- iron (Im-3m, No. 229), interstitial B diffusion, ferromagnetic state: r²SCAN on rescaled RPBE geometries (remark: the same calculation in RPBE missed its lab check on diffusivities; this functional tends to overestimate metals' moments) migration barrier for 3D diffusion without ZPE correction 0.72 eV, migration energy E_m for three-dimensional diffusion including RPBE ZPE 0.69 eV
- gas-phase ligand exchange WH2Cp2 + Al(N(CH3)2)3 → WH(N(CH3)2)Cp2 + AlH(N(CH3)2)2: PBE0-D3(BJ)//ωB97X-D3(BJ) (remark: not checked against measurements) heat of reaction ΔH at 298 K 105.5 kJ/mol
- Nb(110) at a terrace loading of 3.3 F/nm², etch step *NbF + *F → NbF2(g) (the Nb is an adatom, and takes F from the terrace), simulation cell with a 1.23 nm² cross-section parallel to the surface: r²SCAN+rVV10 Bader charge of the reacting Nb atom at the transition state 0.53 e, Bader charge of the reacting F atom at the transition state -0.81 e
- Pt interstitial in a-Al2O3, net charge 0, mean of the cells: r²SCAN (remark: not checked against measurements; a learned potential made the glass) barrier to diffuse 10 Å from its lowest-energy site 3.28 eV
- amorphous Al2O3 on amorphous InGaZnO4, O atom (bonded to 4 Al at 1.75 to 2.23 Å; 2.5 Å from the defect's centre; 3.3 Å into the amorphous Al2O3 from the interface) at interstitial O (charge -2; 1.8 Å into the amorphous Al2O3 from the interface) in a stack: HSE06 ΔSCF (remark: atoms' shifts narrowly missed their lab check; one small model of the interface; includes a wider rearrangement of the stack; atoms move off their sites) O 1s binding energy shift with respect to the same atom without the defect -0.39 eV
- Si(100)-(2×1)-H phase with all dimers doubly occupied as H–Si–Si–H, band of the Si-H stretch of SiH bonded to three Si (one mode per cell) at the reacting site before the step Si-H* + SiPh(OMe)3 → Si-SiPh(OMe)2* + MeOH, cell covering 1.2 square nanometres: PBEsol mean bond length ⟨r⟩ of the stretching bonds 1.506 angstrom
- non-crystalline Ga-Zn oxide of metal composition Ga:Zn = 1:5, O atom (neighbours Ga at 1.91 Å (which has 3 O), Zn at 2.00 Å (4 O), Zn at 2.00 Å (4 O), Zn at 2.17 Å (4 O); 2.48 Å from the defect) at an O vacancy (charge 0; the missing O was bonded to 1 Ga and 3 Zn; nearest metals Ga at 1.4 Å, Zn at 1.7 Å, Zn at 2.0 Å, Zn at 2.3 Å and Zn at 3.4 Å): LAK on r²SCAN geometries (remark: such values missed their lab check; a learned potential made the glass) ¹⁷O NMR quadrupolar coupling parameter C_Q -3.04 MHz, EFG tensor asymmetry 0.69
- free-standing monolayer 1H-MoS2 with a vacancy of one Mo and all its six S neighbours, in a periodic sheet of 74 atoms: r²SCAN+rVV10 total magnetic moment 6 μ_B, radius of the widest straight channel through the sheet (to the nuclei) 3.09 Å, largest displacement of an atom as the defect relaxes 0.31 Å